{"compound": "gaseous Cr(CO)5(OH2)", "system": "name: aquapentacarbonylchromium", "method": "ωB97X-D3(BJ)", "vibrational zero-point energy [eV]": 1.834}